Computed values

Mo [Im-3m], randomly placed Ni atoms on Mo sites, 3.0 per 100 lattice sites, atoms at rest, averaged over directions; PBEsol + Kubo-Greenwood; residual resistivity ρ0 19.5 μΩ cm; concentration-normalised residual resistivity of the defects 6.5 μΩ cm per % of sites
Ta [Im-3m, #229], Mo randomly substituted for Ta, defect-to-lattice-site ratio 12.0:100, frozen ions, orientationally averaged; PBEsol + Kubo-Greenwood (remark: spin-orbit coupling, which is left out, would probably raise it); residual resistivity ρ0 7.6 μΩ cm; concentration-normalised residual resistivity of the defects 0.63 μΩ cm per % of sites
Ir [Fm-3m, #225], Mo randomly substituted for Ir, defect-to-lattice-site ratio 5.8:100, frozen ions, orientationally averaged; LDA + Kubo-Greenwood on PBEsol geometries (remark: spin-orbit coupling, which is left out, would probably raise it); residual resistivity ρ0 10.7 μΩ cm; concentration-normalised residual resistivity of the defects 1.9 μΩ cm per % of sites
Ru2Al3 [I4/mmm, #139], antisite mixing between the sublattices, S = 0.00 on a scale from 0 (random) to 1 (ordered), ferromagnetic start, static atoms, directional average, majority and minority spin currents in parallel; LDA + Kubo-Greenwood on PBEsol geometries (remark: not checked against measurements; spin mixing could raise it; the lattice partly rebuilt itself on relaxing; a cell changed shape, which a film might not allow; relaxed without spin); residual resistivity ρ0 210 μΩ cm
a-Ru30Al45C25, quenched from the melt, no thermal motion; LDA + Kubo-Greenwood on PBEsol geometries (remark: the same calculation in r2SCAN missed its lab check on glasses; the true value may be far higher, owing to localization; some light atoms bonded to each other; not fully relaxed; a learned potential made the glass); residual resistivity 367 μΩ cm
a-Ru54Mo36N10, quenched from the melt, no thermal motion; PBEsol + Kubo-Greenwood (remark: the same calculation in r2SCAN missed its lab check on glasses; a learned potential made the glass); residual resistivity 112 μΩ cm
TiN [Fm-3m, #225], Mo randomly substituted for Ti, 12.0 defects per 100 lattice sites, i.e. 24% of the Ti sublattice, static lattice, directionally averaged; r2SCAN + Kubo-Greenwood on PBEsol geometries; residual resistivity ρ0 120 μΩ cm; concentration-normalised residual resistivity of the defects 10 μΩ cm per % of sites
NiAl [Pm-3m, #221], Ga randomly substituted for Al, 25.0 defects per 100 lattice sites, i.e. 50% of the Al sublattice, static lattice, directionally averaged; LDA + Kubo-Greenwood on PBEsol geometries (remark: may be somewhat high, as the method gives the perfect crystal a resistivity too); residual resistivity ρ0 1.7 μΩ cm; concentration-normalised residual resistivity of the defects 0.068 μΩ cm per % of sites
CoSi2 [Fm-3m, #225], Co randomly substituted for Si, 2.9 defects per 100 total sites or 4% of Si sites, initial moments parallel, no phonons, isotropic average, spin-up and spin-down conductivities summed; PBEsol + Kubo-Greenwood (remark: spin mixing could raise it); residual resistivity ρ0 72.0 μΩ cm; concentration-normalised residual resistivity of the defects 25 μΩ cm per % of sites
a-Ru30Ta45C25, quenched from the melt, no thermal motion; LDA + Kubo-Greenwood on PBEsol geometries (remark: the same calculation in r2SCAN missed its lab check on glasses; a learned potential made the glass); residual resistivity 173 μΩ cm
a-W48N12O40, quenched from the melt, no thermal motion; PBEsol + Kubo-Greenwood (remark: the same calculation in r2SCAN missed its lab check on glasses; the true value may be far higher, owing to localization; a learned potential made the glass); residual resistivity 407 μΩ cm
RuAl [Pm-3m, #221], Mg randomly substituted for Ru, 2.8 defects per 100 lattice sites, i.e. 6% of the Ru sublattice, static lattice, directionally averaged; LDA + Kubo-Greenwood on PBEsol geometries; residual resistivity ρ0 23.6 μΩ cm; concentration-normalised residual resistivity of the defects 8.3 μΩ cm per % of sites
TiSi2 [Fddd, #70], Zn randomly substituted for Si, 11.9 defects per 100 lattice sites, i.e. 18% of the Si sublattice, static lattice, directionally averaged; PBEsol + Kubo-Greenwood; residual resistivity ρ0 63.2 μΩ cm; concentration-normalised residual resistivity of the defects 5.3 μΩ cm per % of sites
ZrN [Fm-3m, #225], Si randomly substituted for Zr, 5.8 defects per 100 lattice sites, i.e. 12% of the Zr sublattice, static lattice, directionally averaged; PBEsol + Kubo-Greenwood; residual resistivity ρ0 67.4 μΩ cm; concentration-normalised residual resistivity of the defects 12 μΩ cm per % of sites
a-Co35Ti65, melt-quenched, FM starting moments, ions held fixed, spin-resolved conductivities summed; r2SCAN + Kubo-Greenwood on PBEsol geometries (remark: the same calculation in PBEsol missed its lab check on glasses; spin mixing could raise it; some moments ended antiparallel, which may not be the lowest order; this functional tends to overestimate metals' moments; a learned potential made the glass); residual resistivity 185 μΩ cm
Cu [Fm-3m], randomly placed Rh atoms on Cu sites, 2.9 per 100 lattice sites, atoms at rest, averaged over directions; LDA + Kubo-Greenwood on PBEsol geometries; residual resistivity ρ0 9.7 μΩ cm; concentration-normalised residual resistivity of the defects 3.4 μΩ cm per % of sites